Computed values

transition-state theory on optB88-vdW//r²SCAN+rVV10 run on amorphous HfO2 with 6.7 OH per nm², reaction O-[C8H11O2Si]* + HfCp(NMe2)3 → O-Hf(C5H5)(NMe2)2* + [C8H11O2Si]NMe2* (HfCp(NMe2)3 = (cyclopentadienyl)tris(dimethylamido)hafnium) at a full inhibitor layer of trimethoxy(phenyl)silane (bound by SiPh(OMe)3 + H* → SiC8H11O2* + CH4O; 2.5 per nm²), less one molecule per cell,, 1.19 nm² cell, gas at 10 Pa (remark: not checked against measurements; a spectator ligand has slipped on or left its metal; an unconfirmed saddle; one patch of a glass that a learned potential made; other bonds change too; the product can fall back, so it assumes a further step that takes 1 s; the reference layer relaxed to a lower form; with estimated vibrations) finished: log10 of the net rate per site in s⁻¹ at 150 °C, ignoring competing reactions = -22.8, log10 of the net rate per site in s⁻¹ at 250 °C, ignoring competing reactions = -21.5, log10 of the net rate per site in s⁻¹ at 350 °C, ignoring competing reactions = -20.9
transition-state theory on optB88-vdW//r²SCAN+rVV10 run on low-cristobalite SiO2(101) carrying 4.9 surface-bound OCH3 species per nm², reaction OMe* + MoOCl4 → Cl* + MoOCl3(OMe), surface cell area 1.63 nm², p = 10 Pa (remark: r2SCAN+rVV10 missed its lab check on sticking probabilities) finished: log10 of the net rate per site in s⁻¹ at 150 °C, ignoring competing reactions = -9.0, log10 of the net rate per site in s⁻¹ at 250 °C, ignoring competing reactions = -7.6, log10 of the net rate per site in s⁻¹ at 350 °C, ignoring competing reactions = -6.6, log10 of the net rate per site in s⁻¹ at 450 °C, ignoring competing reactions = -5.9
rev-vdW-DF2//r²SCAN+rVV10 run on clean TiN(100), reaction MoO2Cl2 → MoO2Cl* + Cl* at a full inhibitor layer of benzaldehyde (bound by benzaldehyde → benzaldehyde*; 2.2 per nm²), A = 1.78 nm² per cell (remark: not checked against measurements; from a constrained structure, not a true saddle; the inhibitors move aside, over an unknown barrier) finished: apparent barrier (transition state vs. separated reactants) = -2.48 eV, change in transition-state energy on inhibition, inhibited minus uninhibited, most favourable site on each surface = 0.77 eV
rev-vdW-DF2//r²SCAN+rVV10 run on bare W(110), reaction MoCl5 → MoCl4* + Cl* at a full inhibitor layer of butylsilane (bound by SiH3(nBu) → SiC4H11* + ½ H2; 4.7 per nm²), 1.48 nm² cell (remark: not checked against measurements; other bonds change too; the inhibitors move aside, over an unknown barrier; the top is only an upper limit; the top may be a constrained point on the way into the layer) finished: change in transition-state energy on inhibition, inhibited minus uninhibited, most favourable site on each surface = 6.16 eV
transition-state theory on optB88-vdW//r²SCAN+rVV10 run on clean Ru(10-10), HfCl4 adsorbed on a full inhibitor layer of aniline (bound by aniline → C6H6N* + ½ H2; 3.3 per nm²), less one molecule per cell,, surface cell area 0.92 nm², p = 10 Pa (remark: not checked against measurements; its electronic state is in doubt; r2SCAN+rVV10's magnetism here may be an artefact; with estimated vibrations) finished: log₁₀ of the equilibrium fractional surface coverage of the undissociated molecule at 250 °C, reactions excluded = 0.0
transition-state theory on rev-vdW-DF2//r²SCAN+rVV10 run on bare Cu(111), (2,4-dimethylpentadienyl)(ethylcyclopentadienyl)ruthenium adsorbed on a full inhibitor layer of acetic acid (bound by AcOH → C2H3O2* + ½ H2; 6.7 per nm²), less one molecule per cell,, 1.48 nm² cell, gas at 10 Pa (remark: not checked against measurements; with estimated vibrations) finished: log₁₀ of the equilibrium fractional surface coverage of the undissociated molecule at 250 °C, reactions excluded = -10.0
transition-state theory on optB88-vdW//r²SCAN+rVV10 run on native-oxide model for ruthenium consisting of a disordered RuO2 layer on Ru(0001) with 3.8 OH per square nanometre, reaction MoCl5 → MoCl4* + Cl* at a full inhibitor layer of butanethiol (bound by BuSH + OH* → C4H9S* + H2O; 3.8 per nm²), less one molecule per cell,, surface cell area 1.57 nm², p = 10 Pa (remark: not checked against measurements; from a constrained structure, not a true saddle; its electronic state is in doubt; one patch of a glass that a learned potential made; the adsorbed precursor is ionized, so this holds only at about one per cell; the product can fall back, so it assumes a further step that takes 1 s; the reference layer relaxed to a lower form; the top may be a constrained point on the way into the layer; with estimated vibrations) finished: log10 of the net rate per site in s⁻¹ at 250 °C, ignoring competing reactions = -3.0, log10 of the net rate per site in s⁻¹ at 400 °C, ignoring competing reactions = -5.6, log10 of the net rate per site in s⁻¹ at 550 °C, ignoring competing reactions = -7.2
transition-state theory on rev-vdW-DF2//r²SCAN+rVV10 run on unpassivated a-Al2O3 slab without adsorbates, tricarbonyl(trimethylenemethane)ruthenium adsorbed on a full inhibitor layer of (dimethylamino)trimethylsilane (bound by SiMe3(NMe2) → SiC4H12N* + CH3*; 0.9 per nm²), surface cell area 1.11 nm², p = 10 Pa (remark: not checked against measurements; one patch of a glass that a learned potential made; with estimated vibrations) finished: log₁₀ of the equilibrium fractional surface coverage of the undissociated molecule at 250 °C, reactions excluded = -6.8